Simulation summary

According to r2SCAN ΔSCF on r2SCAN+rVV10 geometries, an F atom (in C5HF6O2; bonded to C; one of 6 alike) of reacted hexafluoroacetylacetone (enol) (split into C5HF6O2 (on Ti) and H (on O)) on clean rutile TiO2(110) (coverage 0.87 × 10¹⁴ cm⁻²) (remark: its lab check passed, but had no case like this; other products may be lower) has an E_B(F 1s) (adsorbate-free surface E_vac = 0, calibrated to one experimental line) of 693.64 eV.

According to PBE0-D3(BJ)//ωB97X-D3(BJ), the gas-phase AlF3···SiCl(CH3)3 adduct formed prior to ligand exchange to AlClF2 and SiF(CH3)3 (spin multiplicity 1) (remark: not checked against measurements) has a ΔH_298 with respect to the isolated reactants of -84.8 kJ/mol.

According to DD-r2SCAN, a N vacancy paired with a Sc-for-Ga substitution in α-gallium mononitride (ground-state structure at each charge state q) (remark: not checked against measurements) has a trace of the relaxation volume tensor for q = +1, E_F at the VBM of 3.0 Å3, a charge-state +1 relaxation volume, Fermi level pinned to the conduction band edge of 9.0 Å3, a strain derivative of the defect formation energy, dE_f/dε, for biaxial tension in the (001) plane, q = +1, E_F at the VBM of -130 meV/%, a lowest slope of formation energy vs. tensile strain among defect orientations, uniaxial stress along [100], charge +1, Fermi level at the valence band maximum of -56 meV/% and a max ∂E_form/∂ε for [100] uniaxial stress, tension positive, maximum taken over orientations, charge state q = +1, ε_F = VBM of -19 meV/%.

At the DFT-r2SCAN level, an O atom (bonded to 1 Ga and 2 Zn; 3.78 Å from the defect) at interstitial H (charge -1; as a hydroxyl; nearest metals Ga at 2.4 Å, Zn at 2.4 Å, Zn at 2.5 Å, Ga at 3.0 Å and Ga at 3.4 Å) in Ga-Zn-O in the amorphous phase (Ga:Zn at. ratio 2:1) (remark: such values missed their lab check; a learned potential made the glass; metals trap two of the electrons; includes a lasting rearrangement of the glass) shows a ¹⁷O C_Q of 4.48 MHz and an EFG tensor asymmetry of 0.61.

At the HISS level, interstitial oxygen near the interface between amorphous SiO2 and monolayer MoS2 (0.1 Å into the monolayer MoS2 from interface 1, bonded to 1 S at charge 0, bonded to 1 S at charge -2, Fermi level at the VBM of monolayer MoS2, against O2 molecules) (remark: one site in one model; not checked against measurements) shows an E_form(q = 0) of -0.57 eV.

At the DFT-r2SCAN level, interstitial Cl in NbC in Fm-3m (another low site, Cl takes a site of C and pushes that atom out, Cl next to 6 Nb and 13 C, host C displaced off the lattice sites, 0.10 Å from the nearest ideal C site) shows a shortest chlorine-niobium distance of 2.52 angstrom and a shortest chlorine-carbon distance of 2.94 angstrom.

At the DFT-r2SCAN level, a S-for-P substitution paired with a N-for-P substitution in 3C-gallium monophosphide (charge +1, Cs symmetry, local vibrational mode: the 3rd highest of 3) shows a fraction of the mode's kinetic energy localized on the defect's N atom of 0.90 and a vibration angle of the defect's N atom from a ⟨111⟩ direction of 3 °.

At the LC-ωPBE-D3(BJ)/SMD//B3LYP-D4 level, neutral aqueous hydrolysis of SiH2(GeH3)–GeH3 (a cluster mimicking SiGe) at the Si–Ge bond (extra explicit H2O: 4, medium: pure water, mechanism: direct with no adduct) (remark: this method missed its lab check; the change with temperature is unreliable; ωB97M-V's barriers for Ge and SiGe are far above those from measured etch rates) shows a log10(k_Eyring/s⁻¹) per bond at 80 °C in pure water of -9.1 and a log10(k_Eyring/s⁻¹) per bond at 160 °C in pure water of -6.7.